Calculated properties

| formula | space group | theory | highest long-lived on-site d-electron moment in the paramagnetic (PM) phase [μ_B] | max. instantaneous d moment [μ_B] |
|---|---|---|---|---|
| MoPt6Ni5 | Cmmm | PBEsol+DMFT | 0.349 | 1.778 |